First-principles data

According to PBEsol on HSE06 geometries, Co on Hf's site in HfZrO4 (space group Pc) (polar orthorhombic phase, Hf and Zr in alternate (001) planes, charge -1, spin 2, about C1 symmetry, nucleus: Co with 6 O at 1.86 to 2.22 Å, part of the defect and with the most spin) (remark: transition-metal guests' couplings missed their lab check; the orbital term is left out, and may be large) has a one-third of the trace of the ⁵⁹Co hyperfine tensor of -118 MHz and a ⁵⁹Co anisotropic HFCC T (A∥ = a_iso + 2T) of 41.4 MHz. At the HISS level, a chromium substitutional on silicon in 3C-SiC (net spin 1 μB at charge +1 and 2 μB at charge 0) shows a mass-weighted displacement ΔQ between charge states +1 and 0 of 0.60 amu^½ Å and a maximum displacement of any atom between the q = +1 and q = 0 geometries of 0.06 Å.